First-principles data

P4/mbm Ta₃B₂(100)/Fm-3m hafnium nitride (100) junction / r²SCAN+rVV10 / ideal work of separation (W_sep) 4.08 J/m² / minimum atom–atom distance between film and substrate 2.20 angstrom / work function of Ta₃B₂ minus that of HfN 2.16 eV
I4/mcm diiron boride (001)/I-42m Zr₃GeO₈(001) junction / r²SCAN+rVV10 (remark: this method failed a lab check: work of separation) / ideal work of separation (W_sep) 2.26 J/m²
P6₃/mmc magnesium(10-11)/F-43m indium phosphide (110) junction, lattice match 3 / r²SCAN+rVV10 / minimum atom–atom distance between film and substrate 2.57 angstrom / dipole potential step across the interface -0.670 eV
Pm-3m thallium bromide (100)/C2/m alumina(100) heterointerface / r²SCAN+rVV10 with HSE06 band edges / barrier height for holes going from TlBr to Al₂O₃ 3.07 eV / barrier height for electrons going from Al₂O₃ to TlBr -1.71 eV
Pd₆Cu₃Sn in P2₁/m, No. 11 / r2SCAN / shear modulus 40 GPa / Young's modulus E 111 GPa
F-43m gallium arsenide (100)/I4/mmm Ba₃In₂O₆(001) heterointerface / r²SCAN+rVV10 with HSE06 band edges / barrier height for holes going from GaAs to Ba₃In₂O₆ 2.11 eV / barrier height for electrons going from Ba₃In₂O₆ to GaAs 1.30 eV
Imma BaAg2(011) on I-42d AgAlSe2(101) / r²SCAN+rVV10 with HSE06 band edges (remark: this method failed a lab check: a barrier's change between two metals on one substrate) / Schottky barrier height for electrons 0.440 eV / Schottky barrier height for holes 1.87 eV
amorphous Y₀.₇Ti₀.₃O₁.₂N₀.₃/gallium nitride stack / dielectric-dependent PBE0 (remark: a learned potential made the glass) / calculated Eg (insulator) 4.29 eV
Fd-3m YIr₂(110)/P-4m2 Ga₂AsP(112) [zincblende (110)] junction / r²SCAN+rVV10 / minimum atom–atom distance between film and substrate 2.27 angstrom / dipole potential step across the interface -0.218 eV
P6₃mc zinc oxide (11-20)/I-42d CuBSe₂(101) heterointerface / r²SCAN+rVV10 with HSE06 band edges / barrier height for holes going from ZnO to CuBSe₂ -1.90 eV / barrier height for electrons going from CuBSe₂ to ZnO -1.72 eV
1L-MoSSe (S side down)/tungsten(100) interface / r²SCAN+rVV10 (remark: the sheet didn't stay whole) / unrelaxed work of separation W_sep 3.16 J/m² / vertical separation dz at the interface 2.04 angstrom / WF of the contact 4.21 eV / vacuum level (VL) shift due to the added sheet 0.0751 eV
P-6m2 zirconium monotelluride (10-10)/I4₁/amd dimolybdenum nitride (001) junction / r²SCAN+rVV10 / ideal work of separation (W_sep) 1.25 J/m² / minimum atom–atom distance between film and substrate 2.77 angstrom / work function of ZrTe minus that of Mo₂N 0.826 eV
1L-α-In₂Se₃ (octahedral indium down)/ruthenium(10-11) interface / r²SCAN+rVV10 with HSE06 band edges (remark: the sheet didn't stay whole; this method failed a lab check: a barrier's change between two contacts, against spectra) / Schottky barrier height for electrons -0.228 eV / Schottky barrier height for holes 1.77 eV
Fm-3m barium telluride (100)/Fm-3m sodium fluoride (100) heterointerface, lattice match 2 / r²SCAN+rVV10 with HSE06 band edges / barrier height for holes going from BaTe to NaF 4.99 eV / barrier height for electrons going from NaF to BaTe -1.81 eV
P6₃/mmc lithium peroxide (0001)/P-3c1 Mg₄Nb₂O₉(0001) junction / r²SCAN+rVV10 / ideal work of separation (W_sep) 1.64 J/m² / minimum atom–atom distance between film and substrate 2.02 angstrom / dipole potential step across the interface -1.21 eV
W(110) on TiO2-ended SrTiO3(001) (cubic perovskite structure) / r²SCAN+rVV10 with HSE06 band edges / Schottky barrier height for electrons 0.149 eV